Calculated properties

Q: What does transition-state theory on HSE06-D3(BJ)//r2SCAN+rVV10 give for butylsilane adsorbed on a-HfO2 with a surface OH coverage of 6.7 per nm² (in-plane cell area 1.19 nm², pressure of the gas 10 Pa) (remark: not checked against measurements; one patch of a glass that a learned potential made)?
A: The lg θeq for molecular adsorption at 250 °C, with no reactions considered is -3.7.

Q: What does optB88-vdW//r2SCAN+rVV10 give for the reaction Ru(tmm)(CO)3 → Ru(tmm)(CO)2* + CO* (Ru(tmm)(CO)3 = tricarbonyl(trimethylenemethane)ruthenium) at a full inhibitor layer of phenylphosphonic acid (bound by PhPO3H2 → PC6H6O3* + ½ H2; 4.5 per nm²), less one molecule per cell, on clean TiN(100) surface (in-plane cell area 1.78 nm²) (remark: not checked against measurements; a higher saddle may lie on the way; from a constrained structure, not a true saddle)?
A: The ETS − E(separated reactants) is 2.05 eV, the Ea from the adsorbed state is 2.78 eV and the change in transition-state energy on inhibition, inhibited minus uninhibited, most favourable site on each surface is 2.62 eV.

Task: estimate the r2SCAN+rVV10 result for SiH3(NSi2H6) adsorbed on a full inhibitor layer of aniline (bound by aniline → C6H6N* + ½ H2; 2.7 per nm²) on W(110) (clean surface) (in-plane cell area 1.48 nm²) (remark: not checked against measurements; it binds more strongly between the inhibitors).
Answer: adsorption energy for molecular (undissociated) adsorption, negative if favourable -0.65 eV

Q: What does transition-state theory on rev-vdW-DF2//r2SCAN+rVV10 give for the reaction Ru(tmm)(CO)3 → Ru(tmm)(CO)2* + CO (Ru(tmm)(CO)3 = tricarbonyl(trimethylenemethane)ruthenium) on (101) face of α-cristobalite (SiO2) bearing 4.9 single silanol groups per square nanometer (in-plane cell area 1.63 nm², pressure of the gas 10 Pa) (remark: this method missed its lab check on sticking probabilities; a lower path may exist)?
A: The base-10 logarithm of the per-site net rate in s⁻¹ at 150 °C, assuming no competing reactions is -14.9, the base-10 logarithm of the per-site net rate in s⁻¹ at 250 °C, assuming no competing reactions is -12.1, the base-10 logarithm of the per-site net rate in s⁻¹ at 350 °C, assuming no competing reactions is -10.1 and the base-10 logarithm of the per-site net rate in s⁻¹ at 450 °C, assuming no competing reactions is -8.7.